Q: What does PBEsol give for ordered Ga0.625Al0.375N in P3m1, trigonal (-0.5% [1-100] uniaxial strain)?
A: The hole effective mass m_h* harmonically averaged over directions is 0.676 m_e, the total energy per atom referenced to zero strain is 0.272 meV atom⁻¹ and the uniaxial stress (+ tensile, − compressive) is -1.502 GPa.

Q: What does PBE give for ZrSiC2 in P63mc, hexagonal (remark: doubtful)?
A: The mean high-frequency relative permittivity is 15.43 and the orientationally averaged refractive index in the long-wavelength limit is 3.928.

Task: estimate the PBEsol result for HfSi4C3Ge2 in I-4m2, tetragonal.
Answer: volume per atom 14.9 Å³/atom

Task: estimate the MACE-MPA-0 (machine-learned potential) result for Sr2TiGeO6 in Fm-3m, cubic (at 5 GPa).
Answer: volume per atom 11.4 Å³/atom